Q: What does binary-encounter-Bethe (BEB) theory on G0W0 levels//ωB97X-D3(BJ) give for gaseous HfOCl (name: chlorooxohafnium) (remark: not checked against measurements)?
A: The peak electron-impact total ionization cross section (TICS) is 10.1 Å² and the electron energy at the peak of the ionisation cross section is 70 eV.